Computed values

Compound & Case & Functional & Remark & ⁶⁷Zn NQCC (C_Q) [MHz] \\
\hline
InGaZnO$_4$ in a low-density amorphous state at 5.53 g/cm³ & Zn atom (bonded to 4 O; 3.85 Å from the defect) at interstitial H (charge +1; as a hydroxyl; nearest metals In at 2.6 Å, In at 2.6 Å, Ga at 2.8 Å, Zn at 3.1 Å and In at 3.1 Å) & HSE06 on r2SCAN geometries & such values missed their lab check; a learned potential made the glass; includes a lasting rearrangement of the glass & -9.1 \\